compound & symmetry & experimental value & method & remark & result \\
\hline
InGa3AlP5 & R3m & - & rev-vdW-DF2 & - & hole mass (harmonic mean over directions) 0.253 m_e \\
Ba5RaAs3I3 & Cm & - & r²SCAN & doubtful & hole mass (harmonic mean over directions) 1.566 m_e \\
Sn2GeSi7 & Imm2 & - & TASK & - & hole mass (harmonic mean over directions) 0.172 m_e \\
Mn2GeSe4 & I-42m & - & TASK & doubtful & hole mass (harmonic mean over directions) 2.205 m_e \\
Ag2CaGeCl6 & R3 & - & vdW-DF3-opt2 & doubtful & hole mass (harmonic mean over directions) 2.061 m_e \\
MgCdZn2Se3S & Cm & - & GGA-PBEsol & - & hole mass (harmonic mean over directions) 0.322 m_e; shear modulus (Hill average) 21.24 GPa; Young's modulus (Hill average) 56.90 GPa; highest zone-centre vibration of the computed cell 337.7 cm⁻¹; energy of mixing from MgCdZn2Se4 and MgCdZn2S4 in the I-42m structure 3.527 meV/atom; Poisson's ratio (Hill average) 0.340 \\
Zr3TiN4O2 & Amm2 & - & r²SCAN+D3(BJ)-ATM & doubtful & hole mass (harmonic mean over directions) 0.586 m_e \\
K2CdCl4 & C2/m & - & GGA-PBEsol & doubtful & hole mass (harmonic mean over directions) 1.392 m_e \\
Rb4CsH5 & R-3m & - & r²SCAN+D4 & doubtful & hole mass (harmonic mean over directions) 0.885 m_e \\
SrLuAuSTe2 & Cmcm & - & GGA-PBEsol & - & hole mass (harmonic mean over directions) 0.230 m_e; shear modulus (Hill average) 27.05 GPa; Young's modulus (Hill average) 69.30 GPa; Poisson's ratio (Hill average) 0.281; longitudinal speed of sound in a polycrystal 3.333 km/s \\
ScSb3Se4S2 & Pm & - & r²SCAN+D3(BJ)-ATM & - & hole mass (harmonic mean over directions) 0.324 m_e \\
Ba4Sr2Te3S3 & Cm & - & DFT-LDA & - & hole mass (harmonic mean over directions) 0.413 m_e \\
CsNa2CuO2 & I4/mmm & - & GGA-PBEsol & doubtful & hole mass (harmonic mean over directions) 2.741 m_e \\
Al2BiSbO8 & Cmmm & - & r²SCAN & - & hole mass (harmonic mean over directions) 1.349 m_e; shear modulus (Hill average) 118.5 GPa; Young's modulus (Hill average) 299.9 GPa; Poisson's ratio (Hill average) 0.265; longitudinal speed of sound in a polycrystal 7.469 km/s; transverse speed of sound in a polycrystal 4.220 km/s \\
InAlSe3 & Cc & - & r²SCAN+SOC & doubtful & hole mass (harmonic mean over directions) 1.939 m_e \\
RbMgAuSe2 & Cmme & - & SOGGA & doubtful & hole mass (harmonic mean over directions) 0.521 m_e \\
InB4N5 & Imm2 & - & GGA-PBEsol & - & hole mass (harmonic mean over directions) 1.009 m_e; shear modulus (Hill average) 216.5 GPa; Young's modulus (Hill average) 524.8 GPa; Poisson's ratio (Hill average) 0.212; longitudinal speed of sound in a polycrystal 10.69 km/s \\
In2Al3As4Bi & R3m & - & TASK & - & hole mass (harmonic mean over directions) 0.193 m_e \\
Rb4TeSe & P4/mmm & - & DFT-LDA & doubtful & hole mass (harmonic mean over directions) 1.907 m_e \\
LiZrIrSn & F-43m & - & DFT-LDA & - & hole mass (harmonic mean over directions) 0.655 m_e; shear modulus (Hill average) 84.22 GPa; Young's modulus (Hill average) 216.5 GPa; elastic constant C11 240.8 GPa; elastic constant C12 131.8 GPa \\
BaAl2ZrO6 & P-3m1 & - & TM & - & hole mass (harmonic mean over directions) 1.386 m_e \\
SbBiTeSe2 & Cm & - & rVV10 & doubtful & hole mass (harmonic mean over directions) 0.213 m_e \\
NaIn2ClBr2 & I4/mmm & - & GGA-PBEsol & - & hole mass (harmonic mean over directions) 0.339 m_e \\
Mg3Zn3S2Se2Te2 & P1 & - & GGA-PBEsol & doubtful & hole mass (harmonic mean over directions) 0.629 m_e \\
KClF2 & R-3m & - & GGA-PBEsol & doubtful & hole mass (harmonic mean over directions) 3.328 m_e \\
RbAlBr6 & P1 & - & r²SCAN & doubtful & hole mass (harmonic mean over directions) 4.309 m_e \\
Na2CuAsS4 & I-42m & - & r²SCAN & - & hole mass (harmonic mean over directions) 2.190 m_e \\
Rb3LuBr6 & R-3 & - & HISS & doubtful & hole mass (harmonic mean over directions) 4.721 m_e \\
BiSbTe3 & P2/m & BiSbTe3 (R-3m): hole mass 0.14 m_e (single crystal, cyclotron mass, p-type metallic sample, Shubnikov-de Haas oscillations) & r²SCAN+D4 & - & hole mass (harmonic mean over directions) 0.155 m_e; energy of mixing from Sb2Te3 and Bi2Te3 in the R-3m structure 2.182 meV/atom \\
Cs2I2S5O & Cm & - & DFT-LDA & - & hole mass (harmonic mean over directions) 1.269 m_e \\
RbKS5 & Cm & - & GGA-PBEsol & doubtful & hole mass (harmonic mean over directions) 2.389 m_e \\
NaKTe & F-43m & - & LDA+SOC & doubtful & hole mass (harmonic mean over directions) 0.828 m_e \\